Simulation summary

* formation of [Rh(NO₃)(H₂O)₅]²⁺ from [Rh(H₂O)₆]³⁺ and NO₃⁻ in aqueous solution with release of H₂O, ligand, in any protonation state: nitrate: r²SCAN-D4/SMD//B3LYP-D4 with 12 explicit outer waters (remark: the same calculation in ωB97M-V/SMD missed its lab check; the method's mean absolute error on like measurements is 2.9 log units) log10 K_assoc at T = 25 °C 2.8
* the aqueous equilibrium [Mn(H2O)6]³⁺ + C2H6O7P2²⁻ ⇌ [Mn(C2H6O7P2)(H2O)4]⁺ + 2 H2O, ligand, in any protonation state: 1-hydroxyethane-1,1-diphosphonate: r²SCAN-D4/SMD//B3LYP-D4 with 12 explicit outer waters (remark: the same calculation in ωB97M-V/SMD missed its lab check; the method's mean absolute error on like measurements is 2.9 log units) log10 K_assoc at T = 25 °C 10.7
* reaction [Cu(C₃H₄N₂)₂(H₂O)₄]²⁺ + C₃H₄N₂ ⇌ [Cu(C₃H₄N₂)₃(H₂O)₂]²⁺ + 2 H₂O in aqueous solution, ligand, in any protonation state: imidazole: ωB97M-V/C-PCM//B3LYP-D4 with no outer waters (remark: the same calculation in ωB97M-V/SMD missed its lab check) log10 K_assoc at T = 25 °C 6.6
* C₃H₄N₂ binding to [Ir(H₂O)₆]³⁺ in water (giving [Ir(C₃H₄N₂)(H₂O)₅]³⁺ + H₂O), ligand, in any protonation state: pyrazole: LC-ωPBE-D3(BJ)/SMD//B3LYP-D4 with no outer waters (remark: the same calculation in ωB97M-V/SMD missed its lab check; the method's mean absolute error on like measurements is 10.4 log units) log10 K_assoc at T = 25 °C 13.2
* aqueous equilibrium [Co(C2H4NO2)2(H2O)2] + C2H4NO2⁻ ⇌ [Co(C2H4NO2)3]⁻ + 2 H2O, ligand, in any protonation state: glycinate: LC-ωPBE-D3(BJ)/SMD//B3LYP-D4 with no outer waters (remark: the same calculation in ωB97M-V/SMD missed its lab check; the method's mean absolute error on like measurements is 10.4 log units) log10 K_assoc at T = 25 °C 10.7
* the aqueous equilibrium [Co(H2PO4)2(H2O)4] + H2PO4⁻ ⇌ [Co(H2PO4)3(H2O)3]⁻ + H2O, ligand, in any protonation state: phosphate: PBE0-D3(BJ)/SMD//B3LYP-D4 with 12 explicit outer waters (remark: the same calculation in ωB97M-V/SMD missed its lab check; the method's mean absolute error on like measurements is 3.3 log units) log10 K_assoc at T = 25 °C -1.3
* formation of the neutral complex [Co(C₅H₇NO₄)(H₂O)₃] from [Co(H₂O)₆]²⁺ and C₅H₇NO₄²⁻ with release of 3 H₂O in aqueous solution, ligand, in any protonation state: L-glutamate: PBE0-D3(BJ)/SMD//B3LYP-D4 with 12 explicit outer waters (remark: the same calculation in ωB97M-V/SMD missed its lab check; the method's mean absolute error on like measurements is 3.3 log units) log10 K_assoc at T = 25 °C 12.0
* anation of aqueous [RhCl₃(H₂O)₃] by Cl⁻ to give [RhCl₄(H₂O)₂]⁻ and H₂O: DLPNO-CCSD(T)/CBS//B3LYP-D4 plus ωB97M-V/SMD solvation with no outer waters (remark: the same calculation in ωB97M-V/SMD missed its lab check; the method's mean absolute error on like measurements is 9.5 log units) log10 K_assoc at T = 25 °C 9.5
* formation of the neutral complex [VO(C₆H₄O₂)(H₂O)₃] from [VO(H₂O)₅]²⁺ and C₆H₄O₂²⁻ with release of 2 H₂O in aqueous solution, ligand, in any protonation state: catecholate: PBE0-D3(BJ)/SMD//B3LYP-D4 with no outer waters (remark: the same calculation in ωB97M-V/SMD missed its lab check; the method's mean absolute error on like measurements is 10.0 log units) log10 K_assoc at T = 25 °C 40.8
* the aqueous equilibrium [Sc(H2O)7]³⁺ + Cl⁻ ⇌ [ScCl(H2O)5]²⁺ + 2 H2O: PBE0-D3(BJ)/SMD//B3LYP-D4 with 12 explicit outer waters (remark: the same calculation in ωB97M-V/SMD missed its lab check; the method's mean absolute error on like measurements is 3.3 log units) log10 K_assoc at T = 25 °C -0.5
* the aqueous equilibrium [Fe(C6H4O2)2(H2O)2]⁻ + C6H4O2²⁻ ⇌ [Fe(C6H4O2)3]³⁻ + 2 H2O, ligand, in any protonation state: catecholate: PBE0-D3(BJ)/SMD//B3LYP-D4 with no outer waters (remark: the same calculation in ωB97M-V/SMD missed its lab check; the method's mean absolute error on like measurements is 10.0 log units) log10 K_assoc at T = 25 °C 19.1
* binding of the C₆H₈N₃O₂⁻ anion to [Zn(H₂O)₆]²⁺ yielding [Zn(C₆H₈N₃O₂)(H₂O)₃]⁺ + 3 H₂O in water, ligand, in any protonation state: L-histidinate: ωB97M-V/SMD//B3LYP-D4 with no outer waters (remark: this method missed its lab check; the method's mean absolute error on like measurements is 9.3 log units) log10 K_assoc at T = 25 °C 18.1, standard reaction Gibbs energy at 25 °C -103.5 kJ/mol
* the aqueous equilibrium [Ce(H2O)8]³⁺ + C4H4O4²⁻ ⇌ [Ce(C4H4O4)(H2O)8]⁺, ligand, in any protonation state: succinate: r²SCAN-D4/SMD//B3LYP-D4 with no outer waters (remark: the same calculation in ωB97M-V/SMD missed its lab check; the method's mean absolute error on like measurements is 10.1 log units; Ce's f orbital was held fixed, which can move it by several kJ/mol) log10 K_assoc at T = 25 °C 16.4
* formation of [Ti(C₂H₅NO₂)(OH)(H₂O)₄]²⁺ from [Ti(H₂O)₆]³⁺ and C₂H₄NO₂⁻ in aqueous solution with release of H₂O, ligand, in any protonation state: glycinate: r²SCAN-D4/SMD//B3LYP-D4 with 12 explicit outer waters (remark: the same calculation in ωB97M-V/SMD missed its lab check; the method's mean absolute error on like measurements is 2.9 log units) log10 K_assoc at T = 25 °C 9.8
* the aqueous equilibrium [Ge(H2O)4]²⁺ + C2H4NO2⁻ ⇌ [Ge(C2H5NO2)(OH)(H2O)]⁺ + 2 H2O, ligand, in any protonation state: glycinate: PBE0-D3(BJ)/SMD//B3LYP-D4 with no outer waters (remark: the same calculation in ωB97M-V/SMD missed its lab check; the method's mean absolute error on like measurements is 10.0 log units) log10 K_assoc at T = 25 °C 27.3
* reaction [Pb(C₂H₃N₃)(H₂O)₅]²⁺ + C₂H₃N₃ ⇌ [Pb(C₂H₃N₃)₂(H₂O)₃]²⁺ + 2 H₂O in aqueous solution, ligand, in any protonation state: 1,2,4-triazole: ωB97M-V/SMD//B3LYP-D4 with 12 explicit outer waters (remark: this method missed its lab check; the method's mean absolute error on like measurements is 2.5 log units) log10 K_assoc at T = 25 °C -1.2, standard reaction Gibbs energy at 25 °C 6.6 kJ/mol
* [Cd(C₃H₄N₂)(H₂O)₅]²⁺ + C₃H₄N₂ ⇌ [Cd(C₃H₄N₂)₂(H₂O)₄]²⁺ + H₂O in water, ligand, in any protonation state: pyrazole: r²SCAN-D4/SMD//B3LYP-D4 with no outer waters (remark: the same calculation in ωB97M-V/SMD missed its lab check; the method's mean absolute error on like measurements is 10.1 log units) log10 K_assoc at T = 25 °C 1.4
* ligand substitution [Ru(CH₂N₅)(H₂O)₅]⁺ + CH₂N₅⁻ → [Ru(CH₂N₅)₂(H₂O)₄] + H₂O in aqueous solution, ligand, in any protonation state: 5-aminotetrazolate: ωB97M-V/SMD//B3LYP-D4 with no outer waters (remark: this method missed its lab check; the method's mean absolute error on like measurements is 9.3 log units) log10 K_assoc at T = 25 °C 10.8, standard reaction Gibbs energy at 25 °C -61.6 kJ/mol
* conversion of [Cu(C₅H₇O₂)(H₂O)] to [Cu(C₅H₇O₂)₂]⁻ in water by uptake of one C₅H₇O₂⁻ anion and loss of H₂O, ligand, in any protonation state: acetylacetonate: ωB97M-V/SMD//B3LYP-D4 with no outer waters (remark: this method missed its lab check; the method's mean absolute error on like measurements is 9.3 log units) log10 K_assoc at T = 25 °C 5.3, standard reaction Gibbs energy at 25 °C -30.2 kJ/mol
* conversion of [Cu(C₂H₃O₂)₂(H₂O)₃] to [Cu(C₂H₃O₂)₃(H₂O)₂]⁻ in water by uptake of one C₂H₃O₂⁻ anion and loss of H₂O, ligand, in any protonation state: acetate: ωB97M-V/SMD//B3LYP-D4 with no outer waters (remark: this method missed its lab check; the method's mean absolute error on like measurements is 9.3 log units) log10 K_assoc at T = 25 °C 4.0, standard reaction Gibbs energy at 25 °C -23.0 kJ/mol
* ligand substitution [Pb(H₃SiO₄)(H₂O)₃]⁺ + H₃SiO₄⁻ → [Pb(H₃SiO₄)₂(H₂O)₂] + H₂O in aqueous solution, ligand, in any protonation state: silicate: PBE0-D3(BJ)/SMD//B3LYP-D4 with 12 explicit outer waters (remark: the same calculation in ωB97M-V/SMD missed its lab check; the method's mean absolute error on like measurements is 3.3 log units) log10 K_assoc at T = 25 °C 3.8
* [Fe(NH₂OH)(H₂O)₅]²⁺ + NH₂OH ⇌ [Fe(NH₂OH)₂(H₂O)₄]²⁺ + H₂O in water, ligand, in any protonation state: hydroxylamine: ωB97M-V/SMD//B3LYP-D4 with 12 explicit outer waters (remark: this method missed its lab check; the method's mean absolute error on like measurements is 2.5 log units) log10 K_assoc at T = 25 °C 0.3, standard reaction Gibbs energy at 25 °C -1.4 kJ/mol
* reaction [La(H₂O)₉]³⁺ + C₁₀H₁₂N₂O₈⁴⁻ = [La(C₁₀H₁₂N₂O₈)(H₂O)₃]⁻ + 6 H₂O in water, ligand, in any protonation state: ethylenediaminetetraacetate: PBE0-D3(BJ)/SMD//B3LYP-D4 with 12 explicit outer waters (remark: the same calculation in ωB97M-V/SMD missed its lab check; the method's mean absolute error on like measurements is 3.3 log units) log10 K_assoc at T = 25 °C 31.7
* formation of [Rh(C₃H₄N₂)(OH)(H₂O)₄]²⁺ from [Rh(H₂O)₆]³⁺ and C₃H₃N₂⁻ in aqueous solution with release of H₂O, ligand, in any protonation state: imidazole: ωB97M-V/SMD//B3LYP-D4 with 12 explicit outer waters (remark: this method missed its lab check; the method's mean absolute error on like measurements is 2.5 log units) log10 K_assoc at T = 25 °C 23.9, standard reaction Gibbs energy at 25 °C -136.5 kJ/mol
* binding of the C₅H₁₀NO₂S⁻ anion to [Cu(H₂O)₆]²⁺ yielding [Cu(C₅H₁₀NO₂S)(H₂O)₃]⁺ + 3 H₂O in water, ligand, in any protonation state: L-methioninate: r²SCAN-D4/SMD//B3LYP-D4 with 12 explicit outer waters (remark: the same calculation in ωB97M-V/SMD missed its lab check; the method's mean absolute error on like measurements is 2.9 log units) log10 K_assoc at T = 25 °C 12.4